Calculated properties

formula & space group & system & method & remark & (-/2-) level relative to the valence band maximum [eV] & (-/2-) level's depth below the conduction band minimum [eV] \\
\hline
monoclinic HfO2 & P21/c & In on Hf's site next to interstitial H, net spin 1 μB at charge -1 and 0 μB at charge -2, in a metastable form at charge -2 & DFT-r2SCAN & one charge is never the lowest (negative U); the pair isn't bound at some charges; one charge would lose its carrier to a band; this method missed its lab check & 4.89 & -0.31 \\